compound & space group & case & theory & remark & result \\
\hline
D022 TaNi3 & - & (111) top surface, current in that plane and perpendicular to [1-10], single crystal with fully diffuse surfaces & r2SCAN + a Boltzmann size-effect model & not checked against measurements; its bulk resistivity comes from a calculation that missed its lab check & film resistivity ρ at t = 5 nm, T = 295 K 25.7 μΩ·cm; film resistivity ρ at t = 10 nm, T = 295 K 18.6 μΩ·cm; film resistivity ρ at t = 20 nm, T = 295 K 14.7 μΩ·cm \\
beta-gallium sesquioxide & - & C at the O position (CO), charge -2, on the O site with 4 Ga at 1.87 to 2.07 Å, atom: Ga with 1 C at 1.92 Å and 5 O at 1.97 to 2.32 Å, 1.9 Å from the defect & r2SCAN ΔSCF & such values missed their lab check, which had only other elements & ΔEB(Ga 2p) relative to the same site in the perfect lattice -1.56 eV; ΔEB(Ga 2p) relative to the perfect-crystal Ga site average -1.61 eV; initial-state contribution to the Ga 2p core-level shift relative to the same site in the perfect crystal -1.24 eV; ΔEB(Ga 2p) due to final-state effects (vs. the same site in the pristine host) -0.32 eV \\
4H-carborundum & - & V_Si-mediated B_Si diffusion, path: the lowest for long-range travel within one plane, charge 0 & r2SCAN & a rival form or path lies close; not checked against measurements & migration volume ΔVm = ∂Em/∂P 14.0 Å^3 \\
bare CoSi2(111), ending in a Si-Co-Si trilayer & - & surface Si atom (bonded to 3 Co and 2 Si, and to O of the adsorbate; level with the adsorbate-free surface's top heavy atom) beside reacted SOCl2 (split into OS (on Co and Si) and 2 × Cl (on Co and Si)), coverage 0.91 per nm² & r2SCAN+rVV10 & other products may be lower & minimum bond distance r_min(Si–Co) 2.25 Å; maximum bond distance r_max(Si–Co) 2.30 Å; shortest Si-Si bond distance 2.52 Å; length of the longest silicon–silicon bond 2.59 Å; Si–O(ads) bond length 1.72 Å \\
gas-phase ligand-exchange reaction NbI5 + AlCl3 → NbClI4 + AlCl2I & - & - & PBE0-D3(BJ)//ωB97X-D3(BJ) & not checked against measurements & ΔrH(298 K) 3.4 kJ/mol \\
clean Rh(111) & - & reaction MoO2Cl* → MoO2* + Cl* (further dissociation; following MoO2Cl2 → MoO2Cl* + Cl*; the grafted Mo is bonded to three Rh of the surface), 0.99 nm² cell & transition-state theory on rev-vdW-DF2//r2SCAN+rVV10 & not checked against measurements; its electronic state is in doubt; r2SCAN+rVV10's magnetism here may be an artefact & decadic logarithm of the kinetic constant for passing over the barrier, k in s⁻¹, at 100 °C 5.7; decadic logarithm of the kinetic constant for passing over the barrier, k in s⁻¹, at 200 °C 7.2; decadic logarithm of the kinetic constant for passing over the barrier, k in s⁻¹, at 300 °C 8.2; decadic logarithm of the kinetic constant for passing over the barrier, k in s⁻¹, at 400 °C 8.9 \\
amorphous In-Zn-O with In:Zn = 1:1 & - & O atom (bonded to 2 In and 2 Zn; 2.65 Å from the defect) at an O vacancy holding one H (charge -1; as H on metal; the missing O was bonded to 2 In and 1 Zn; nearest metals In at 1.6 Å, In at 1.8 Å, Zn at 2.3 Å, In at 3.2 Å and In at 3.3 Å) & HSE06 on r2SCAN geometries & such values missed their lab check; a learned potential made the glass; the structure isn't a minimum in HSE06; it may ionize in a larger cell; metals trap two of the electrons, and in HSE06 such forms are almost never as stable as charge +1 & NQCC C_Q for ¹⁷O -1.02 MHz \\
the gas-phase reaction TeH(SH) → TeH + SH & - & - & PBE0-D3(BJ) & not checked against measurements; spin-orbit coupling is treated only roughly & bond strength as the dissociation enthalpy at T = 298 K 216.2 kJ/mol; reaction entropy ΔSr (298 K, 1 bar) 122 J/(mol K) \\
Si(100)-(2×1), with one OH and one H on each dimer, and every OH on the same side of the row & - & O atom (in CO; bonded to C) of reacted CO (inserted into a surface Si-Si bond), coverage 0.85 per nm² & r2SCAN ΔSCF on r2SCAN+rVV10 geometries & not checked against measurements; other products may be lower; less sure, as electrons probably drifted into a level that the hole pulls down & O 1s binding energy minus that of O bonded to C in gaseous CO -7.31 eV; final-state term of ΔBE(O 1s) vs. gas-phase CO (reference O bonded to C) -4.85 eV \\
amorphous indium gallium zinc oxide with an atomic ratio of In:Ga:Zn = 4:1:1 & - & O atom (bonded to 2 In and 1 Ga at 1.82 to 2.34 Å), defect-free, quenched sample 3 & r2SCAN & such values missed their lab check; a learned potential made the glass & NQCC C_Q for ¹⁷O -3.83 MHz; ηQ 0.80 \\
amorphous indium gallium zinc oxide with an atomic ratio of In:Ga:Zn = 1:1:2 & - & Zn atom (bonded to 5 O; 3.35 Å from the defect) at an O vacancy holding one H (charge +1; as H on metal; the missing O was bonded to 2 Ga and 1 Zn; nearest metals Ga at 1.8 Å, Ga at 2.1 Å, Ga at 3.2 Å, Zn at 3.4 Å and Zn at 3.4 Å) & r2SCAN & such values missed their lab check; a learned potential made the glass; includes a lasting rearrangement of the glass & ⁶⁷Zn quadrupole coupling C_Q (eQV_zz/h) -21.7 MHz; ηQ 0.22 \\
polar orthorhombic Hf0.5Zr0.5O2 (space group 29) with cation-site Ga at 18.8% and compensating O vacancies on 4.69% of the O sublattice & - & stress-free, one quasi-random Hf13Zr13Ga6O61 cell, single domain, axis 1 the long one and 3 along the polarization as counted from fluorite & r2SCAN & not checked against measurements & C11 270 GPa; C22 336 GPa; C33 322 GPa; C23 111 GPa; C13 78 GPa; C12 114 GPa \\
initially bare AlN(10-10), after adsorbing 1.1 HF per nm² & - & 0.93 nm² cell & RPBE//r2SCAN+rVV10 & - & vacuum level shift relative to the unmodified surface, referenced to the electrostatic potential deep in the slab 0.45 eV \\
CH3CCH(a) → CH3CC(a) + H(a) on the Si-terminated (112) face of the tetragonal polymorph of MoSi2 & - & - & harmonic transition-state theory on RPBE//rev-vdW-DF2 & the surface itself rearranges & log10 of the reverse rate coefficient in s⁻¹ per surface site at 300 °C, for unit coverages of the reacting species 2.7 \\
a-In2O3 & - & In atom (bonded to 5 O; 3.82 Å from the defect) at an O vacancy holding one H (charge +1; as H on metal; the missing O was bonded to 3 In; nearest metals In at 2.2 Å, In at 2.2 Å, In at 2.3 Å, In at 3.8 Å and In at 3.8 Å) & LAK on r2SCAN geometries & such values missed their lab check, which had only other elements; a learned potential made the glass; the sign means little, as η is near 1 & ¹¹⁵In NMR quadrupolar coupling parameter C_Q -174 MHz \\
one V atom on free-standing pristine monolayer 1H-MoTe2 & - & where it lands & r2SCAN+rVV10 & this method missed its lab check & distance of the atom from the monolayer mid-plane 3.15 Å \\
polar orthorhombic (Pca21) HfO2 with Ti on 18.8% of the cation sites & - & stress-free, one quasi-random Hf26Ti6O64 cell & r2SCAN+rVV10 & - & Z*(Ti), mean 5.23 e; Z*(Hf), mean 5.28 e; Z*(O), mean -2.63 e \\
aqueous Si–O bond cleavage in the low-k SiCOH model cluster Si(CH3)(OH)2–OSiH3 by H2O with the assistance of ethylenediamine & - & 3 further explicit waters, etchant at 1 mol/L, associative path & ωB97M-V/SMD//B3LYP-D4 & this method missed its lab check & ΔG‡ component at 25 °C from the electronic energy in vacuum -0.4 kJ/mol; implicit-solvent correction to the activation free energy at 25 °C -10.6 kJ/mol; zero-point component ΔE_ZPE of the Gibbs activation energy at 25 °C 14.2 kJ/mol; thermal enthalpy term in the activation free energy at 25 °C -3.4 kJ/mol; ΔG‡ − ΔH‡ at 25 °C (entropic term, −TΔS‡) 61.3 kJ/mol \\
gaseous GaH2(NH3)⁺ & - & singlet, cation of: amminedihydridogallium & ωB97X-D3(BJ) & - & centre-to-ligand Ga–H distance 1.532 Å; Ga–N distance 2.065 Å; hydrogen–gallium–hydrogen angle 146 deg; angle between the Ga–H and Ga–N bonds 107 deg \\
gaseous FeF(CO)3 & - & name: tricarbonylfluoroiron & ωB97M-V//ωB97X-D3(BJ) & a ground state's spin is unsure & spin multiplicity of the ground state 4 \\
Al0.25Ga0.75N (10-10) surface, otherwise clean & - & reaction NH3(g) + CH3* → NH2* + CH4(g) (exchange with a surface group; the molecule's H atom bonds to the surface group's C atom, and the rest of the molecule stays on the surface) at a surface Ga atom, a neighbouring N bears H, 1.29 nm² cell & r2SCAN+rVV10 & one random arrangement of the alloy; the saddle covers only a later part of the step & q_Bader of the reacting Ga atom at the TS 1.70 e; q_Bader of the reacting C atom at the TS -0.44 e; q_Bader of the reacting N atom at the TS -1.25 e; q_Bader of the reacting H atom at the TS 0.37 e \\
gaseous NbO(OMe)2⁺ & - & singlet, cation of: dimethoxooxoniobium & ωB97X-D3(BJ) & - & net atomic charge of niobium in the Hirshfeld scheme 1.32 e; Hirshfeld charge of the monatomic O ligand on the Nb center -0.31 e; net Hirshfeld charge per methoxo group 0.00 e \\
molybdenum monophosphide & P-6m2, #187 & freestanding 1.11 nm thick membrane with (0001) surface orientation, made, 7 atomic layers, both faces Mo-terminated, with 5.5 F atoms/nm² adsorbed in an ordered layer on the top face, 300 K, current along [1-100] & RPBE on rescaled r2SCAN geometries & not checked against measurements; functionals differ widely on its moments & ballistic conductance divided by width (Gb/W) 8.91 G₀/nm; ballistic electrical conductance divided by cross-section area 0.616 ×10¹⁵ S/m²; Sharvin conductance per unit area relative to the bulk value 1.03; (σ/τ)/(σ/τ)_bulk at equal constant τ 0.468; ballistic conductance relative to the clean film along the same crystal direction 0.944 \\
N + Hf system (two neutral atoms in free space) & - & lowest electronic state found, spin-unrestricted & scalar-relativistic r2SCAN & - & Nα − Nβ at R = 0.2 Å 1; Nα − Nβ at R = 0.25 Å 1; Nα − Nβ at R = 0.3 Å 1; Nα − Nβ at R = 0.35 Å 1; Nα − Nβ at R = 0.4 Å 1; Nα − Nβ at R = 0.45 Å 3 \\
MnP-type nickel monosilicide & Pnma, #62 & V_Ni-mediated Al_Ni diffusion, path: the lowest for long-range travel along one line & PBEsol & not checked against measurements & activation energy for migration 2.52 eV \\
monoclinic zirconium(IV) oxide & P21/c, #14 & C at the Zr position (CZr) & HSE06 & this charge state isn't settled & distance between C and its nearest neighbor O in the 0 charge state 1.27 Å; off-center displacement of C (charge state 0) 1.31 Å; distance between C and its nearest neighbor O in the -2 charge state 1.33 Å; off-center displacement of C (charge state -2) 0.93 Å \\
elementary step Mo(cyclo[C(CHCH3)CHCHCHCHCH])(ads) → Mo(ads) + cyclo[C(CHCH3)CHCHCHCHCH](ads) on the Mo(321) surface & - & - & optB88-vdW//rev-vdW-DF2 & this method puts whole depositions too far uphill & energy change of the surface reaction, each species adsorbed on its own -0.11 eV \\
gaseous Si(OMe)4 & - & name: tetramethoxysilane & binary-encounter-Bethe (BEB) theory on Hartree-Fock orbitals with an ωB97M-V threshold & not checked against measurements & electron-impact TICS at 100 eV 19.0 Å²; electron-impact TICS at 200 eV 15.8 Å²; electron-impact TICS at 500 eV 9.62 Å²; electron-impact TICS at 1000 eV 5.91 Å² \\
fifth intermediate in the aqueous cleavage of the Si-N bond of Si(NH2)2F-NHSiH3 (a cluster model of silicon nitride) by F⁻ & - & 6 further explicit waters, etchant at 1 mol/L, associative path; at this point: adduct & ωB97M-V/SMD//B3LYP-D4 & - & WBI(Si–N_leaving) 0.60; IAO atomic charge at the Si centre 1.83 e; q_IAO(leaving N) -1.16 e; Si-O WBO (newly formed bond) 0.62 \\
gaseous TaEtCl4 & - & name: tetrachloro(ethyl)tantalum & binary-encounter-Bethe (BEB) theory on Hartree-Fock orbitals with an ωB97M-V threshold & not checked against measurements; Hartree-Fock's electronic state may differ from DFT's & total electron-impact ionization cross section at the peak 20.9 Å²; E(σ_max) for electron-impact ionization 74 eV \\
ZnO (P63mc) with F on 2.08% of the O sites (8.8×10²⁰ cm⁻³) & - & periodic array of neutral dopants, at the undoped r2SCAN lattice, no spin-orbit coupling & HSE06 on r2SCAN geometries & not checked against measurements & number of delocalised electrons contributed per dopant 1; calculated undoped host band gap 2.513 eV \\
amorphous Si3N4 with 4.3 NH2 and 4.3 NH per nm² & - & reaction N-H* + Ru(tmm)(CO)3 → N-Ru(CO)3(tmm·H)* (Ru(tmm)(CO)3 = tricarbonyl(trimethylenemethane)ruthenium) at a full inhibitor layer of benzotriazole (bound by benzotriazole + NH2* → C6H4N3* + NH3; 3.4 per nm²), 1.16 nm² cell & rev-vdW-DF2//r2SCAN+rVV10 & not checked against measurements; its edge-sharing tetrahedra may be unusually reactive; one patch of a glass that a learned potential made; the slab has a lower form & energy of the adsorbed products relative to the separated reactants 1.94 eV \\